DFT results

DFT-PBEsol gives Mn2Co3Si (space group Cmmm) (+3% biaxial strain in the (001) plane, other dimensions held) a density of states within about 0.4 eV of the Fermi energy of 0.685 states/eV per atom, a spin polarization near EF of 57.63 %, a highest spin moment of any atom of 3.016 Bohr magnetons, a total energy per atom referenced to zero strain of 29.34 meV atom⁻¹ and a mean in-plane stress (negative in compression) of 13.29 GPa.
WC predicts that Fe3Co2PdNi6 (space group Pm) has a density of states within about 0.4 eV of the Fermi energy of 1.071 states/eV per atom, a spin polarization near EF of -45.09 % and a highest spin moment of any atom of 2.712 Bohr magnetons.
DFT-PBEsol gives spinel CuRh2S4 (space group Fd-3m, no. 227) (remark: doubtful: the average over energy may be far from the value at the Fermi level itself, and can even change the other way) a density of states within about 0.4 eV of the Fermi energy of 0.500 states/eV per atom.
DFT-r2SCAN gives Ca2Ni6Cu3Ag (space group Imm2) (-0.75% uniaxial strain along [001]) a density of states within about 0.4 eV of the Fermi energy of 0.930 states/eV per atom, a total energy per atom referenced to zero strain of 0.375 meV atom⁻¹ and an axial stress under uniaxial loading (tensile positive) of -1.095 GPa.